Calculated properties

## Cs$_{2}$PtTeSe in Imm2, orthorhombic
r2SCAN+rVV10 shifted to the HSE06 gap results
calculated absorption onset energy minus bandgap: 0.66 eV
absorption threshold for vertical transitions at α = 10 μm⁻¹: 2.97 eV
coefficient of direct absorption for 589 nm light: 0.00 per μm
maximum theoretical PV efficiency for a 0.5-micrometer-thick absorber (direct absorption only): 8.7 %

## Rb2Sn2(NH3) in P21/c
r2SCAN+rVV10 shifted to the HSE06 gap results
calculated absorption onset energy minus bandgap: 0.19 eV
absorption threshold for vertical transitions at α = 10 μm⁻¹: 2.03 eV
coefficient of direct absorption for 589 nm light: 21 per μm
maximum theoretical PV efficiency for a 0.5-micrometer-thick absorber (direct absorption only): 22.9 %

## AgCdGaTe$_{3}$ in Cm, monoclinic
r2SCAN+rVV10 shifted to the HSE06 gap results
calculated absorption onset energy minus bandgap: 0.12 eV
absorption threshold for vertical transitions at α = 10 μm⁻¹: 2.28 eV
coefficient of direct absorption for 589 nm light: 8.9 per μm
maximum theoretical PV efficiency for a 0.5-micrometer-thick absorber (direct absorption only): 22.1 %

## NaLa$_{2}$WO$_{6}$ in P2$_{1}$/c, monoclinic
r2SCAN+U shifted to the HSE06 gap results
calculated absorption onset energy minus bandgap: 0.11 eV
absorption threshold for vertical transitions at α = 10 μm⁻¹: 3.32 eV
coefficient of direct absorption for 589 nm light: 0.046 per μm
maximum theoretical PV efficiency for a 0.5-micrometer-thick absorber (direct absorption only): 13.2 %

## NaLuTe2 in R-3m
r2SCAN+rVV10 shifted to the HSE06 gap results
calculated absorption onset energy minus bandgap: 1.34 eV
absorption threshold for vertical transitions at α = 10 μm⁻¹: 3.30 eV
coefficient of direct absorption for 589 nm light: 0.00 per μm
maximum theoretical PV efficiency for a 0.5-micrometer-thick absorber (direct absorption only): 1.4 %

## RbZnRuCl6 in P312
r2SCAN+rVV10 shifted to the HSE06 gap results
calculated absorption onset energy minus bandgap: 0.03 eV
absorption threshold for vertical transitions at α = 10 μm⁻¹: 3.94 eV
coefficient of direct absorption for 589 nm light: 2.3 per μm
maximum theoretical PV efficiency for a 0.5-micrometer-thick absorber (direct absorption only): 11.4 %

## CuGaGeTe4 in I-4
r2SCAN+rVV10 shifted to the HSE06 gap results
calculated absorption onset energy minus bandgap: 0.53 eV
absorption threshold for vertical transitions at α = 10 μm⁻¹: 1.69 eV
coefficient of direct absorption for 589 nm light: 32 per μm
maximum theoretical PV efficiency for a 0.5-micrometer-thick absorber (direct absorption only): 15.9 %

## Cs$_{10}$O$_{3}$Br$_{4}$ in I4/mmm, tetragonal
r2SCAN+rVV10 shifted to the HSE06 gap results
calculated absorption onset energy minus bandgap: 1.53 eV
absorption threshold for vertical transitions at α = 10 μm⁻¹: 5.60 eV
coefficient of direct absorption for 589 nm light: 0.28 per μm
maximum theoretical PV efficiency for a 0.5-micrometer-thick absorber (direct absorption only): 8.2 %

## SmCrO$_{4}$ in I4$_{1}$22, tetragonal
r2SCAN+U shifted to the HSE06 gap results
remark: 4f levels left out
calculated absorption onset energy minus bandgap: 0.21 eV
absorption threshold for vertical transitions at α = 10 μm⁻¹: 2.40 eV
coefficient of direct absorption for 589 nm light: 0.00 per μm
maximum theoretical PV efficiency for a 0.5-micrometer-thick absorber (direct absorption only): 10.0 %

## Gd2BiAuO6 in P-1
r2SCAN shifted to the HSE06 gap results
calculated absorption onset energy minus bandgap: 0.50 eV
absorption threshold for vertical transitions at α = 10 μm⁻¹: 3.89 eV
coefficient of direct absorption for 589 nm light: 0.011 per μm
maximum theoretical PV efficiency for a 0.5-micrometer-thick absorber (direct absorption only): 13.5 %

## CsFeOsO6 in P312
r2SCAN+U shifted to the HSE06 gap results
calculated absorption onset energy minus bandgap: 0.06 eV
absorption threshold for vertical transitions at α = 10 μm⁻¹: 2.12 eV
coefficient of direct absorption for 589 nm light: 8.8 per μm
maximum theoretical PV efficiency for a 0.5-micrometer-thick absorber (direct absorption only): 26.6 %

## Tl$_{3}$Y$_{2}$BiSe$_{6}$ in C2/m, monoclinic
r2SCAN shifted to the HSE06 gap + SOC results
calculated absorption onset energy minus bandgap: 0.90 eV
absorption threshold for vertical transitions at α = 10 μm⁻¹: 1.99 eV
coefficient of direct absorption for 589 nm light: 16 per μm
maximum theoretical PV efficiency for a 0.5-micrometer-thick absorber (direct absorption only): 10.2 %

## Cu$_{2}$FeGeTe$_{4}$ in I$\bar{4}$2m, tetragonal
r2SCAN+rVV10 shifted to the HSE06 gap results
calculated absorption onset energy minus bandgap: 0.53 eV
absorption threshold for vertical transitions at α = 10 μm⁻¹: 1.27 eV
coefficient of direct absorption for 589 nm light: 44 per μm
maximum theoretical PV efficiency for a 0.5-micrometer-thick absorber (direct absorption only): 13.5 %

## YBiRu$_{2}$O$_{7}$ in Imma, orthorhombic
r2SCAN shifted to the HSE06 gap results
calculated absorption onset energy minus bandgap: 0.15 eV
absorption threshold for vertical transitions at α = 10 μm⁻¹: 1.58 eV
coefficient of direct absorption for 589 nm light: 33 per μm
maximum theoretical PV efficiency for a 0.5-micrometer-thick absorber (direct absorption only): 27.5 %

## Ti$_{2}$Ni$_{2}$InBi in I$\bar{4}$2d, tetragonal
r2SCAN shifted to the HSE06 gap + SOC results
calculated absorption onset energy minus bandgap: 0.38 eV
absorption threshold for vertical transitions at α = 10 μm⁻¹: 1.21 eV
coefficient of direct absorption for 589 nm light: 66 per μm
maximum theoretical PV efficiency for a 0.5-micrometer-thick absorber (direct absorption only): 12.0 %

## CsRuP$_{2}$O$_{7}$ in C2, monoclinic
r2SCAN shifted to the HSE06 gap results
calculated absorption onset energy minus bandgap: 0.02 eV
absorption threshold for vertical transitions at α = 10 μm⁻¹: 5.93 eV
coefficient of direct absorption for 589 nm light: 0.00 per μm
maximum theoretical PV efficiency for a 0.5-micrometer-thick absorber (direct absorption only): 7.1 %

## GdTmAg$_{2}$Te$_{4}$ in Cmm2, orthorhombic
r2SCAN+rVV10 shifted to the HSE06 gap results
remark: 4f levels left out
calculated absorption onset energy minus bandgap: 0.48 eV
absorption threshold for vertical transitions at α = 10 μm⁻¹: 2.34 eV
coefficient of direct absorption for 589 nm light: 3.8 per μm
maximum theoretical PV efficiency for a 0.5-micrometer-thick absorber (direct absorption only): 19.5 %

## NaInNpS4 in Imma
r2SCAN+rVV10 shifted to the HSE06 gap results
calculated absorption onset energy minus bandgap: 0.21 eV
absorption threshold for vertical transitions at α = 10 μm⁻¹: 3.70 eV
coefficient of direct absorption for 589 nm light: 0.00 per μm
maximum theoretical PV efficiency for a 0.5-micrometer-thick absorber (direct absorption only): 9.8 %

## KSbTe$_{2}$S$_{6}$ in R3, rhombohedral
r2SCAN+rVV10 shifted to the HSE06 gap results
calculated absorption onset energy minus bandgap: 0.08 eV
absorption threshold for vertical transitions at α = 10 μm⁻¹: 2.21 eV
coefficient of direct absorption for 589 nm light: 7.4 per μm
maximum theoretical PV efficiency for a 0.5-micrometer-thick absorber (direct absorption only): 27.2 %

## C$_{10}$H$_{6}$O$_{4}$ in P2$_{1}$/c, monoclinic
r2SCAN+rVV10 shifted to the HSE06 gap results
calculated absorption onset energy minus bandgap: 0.03 eV
absorption threshold for vertical transitions at α = 10 μm⁻¹: 2.54 eV
coefficient of direct absorption for 589 nm light: 0.00 per μm
maximum theoretical PV efficiency for a 0.5-micrometer-thick absorber (direct absorption only): 11.6 %

## CeNpN$_{2}$Te in I4mm, tetragonal
r2SCAN shifted to the HSE06 gap results
calculated absorption onset energy minus bandgap: 0.12 eV
absorption threshold for vertical transitions at α = 10 μm⁻¹: 1.47 eV
coefficient of direct absorption for 589 nm light: 35 per μm
maximum theoretical PV efficiency for a 0.5-micrometer-thick absorber (direct absorption only): 30.4 %

## PrBi$_{2}$O$_{4}$I in P4/mmm, tetragonal
r2SCAN shifted to the HSE06 gap results
remark: 4f levels left out
calculated absorption onset energy minus bandgap: 0.47 eV
absorption threshold for vertical transitions at α = 10 μm⁻¹: 3.41 eV
coefficient of direct absorption for 589 nm light: 0.00 per μm
maximum theoretical PV efficiency for a 0.5-micrometer-thick absorber (direct absorption only): 9.7 %

## Sr$_{3}$TaP$_{3}$O in Pnma, orthorhombic
r2SCAN+rVV10 shifted to the HSE06 gap results
calculated absorption onset energy minus bandgap: 0.17 eV
absorption threshold for vertical transitions at α = 10 μm⁻¹: 2.45 eV
coefficient of direct absorption for 589 nm light: 0.31 per μm
maximum theoretical PV efficiency for a 0.5-micrometer-thick absorber (direct absorption only): 18.0 %

## BaGd$_{2}$Te$_{4}$ in Pnma, orthorhombic
r2SCAN+rVV10 shifted to the HSE06 gap results
calculated absorption onset energy minus bandgap: 0.53 eV
absorption threshold for vertical transitions at α = 10 μm⁻¹: 2.54 eV
coefficient of direct absorption for 589 nm light: 1.9 per μm
maximum theoretical PV efficiency for a 0.5-micrometer-thick absorber (direct absorption only): 17.9 %